First-principles data

compound	symmetry	case	theory	result
orthorhombic Al2Se3	Pna21	-	GGA-PBEsol	mh* (harmonic average over directions) 0.315 mₑ
monoclinic RuNi2Cu3	Pm	-	HSEsol	computed band-gap energy 0.00 eV
Co3Al2	R-3m	-	GGA-PBEsol	density of states N(E) averaged over approximately EF ± 0.2 eV 1.101 states/eV per atom; spin polarization near the Fermi level -67.78 %; maximum local spin moment 0.892 μB
monoclinic ordered Co3Al2.5Ga1.5	Pm	ordering with Pm symmetry, 42% of pairs unlike	PET-OMat-S (machine-learned potential)	formation energy -0.41 eV/atom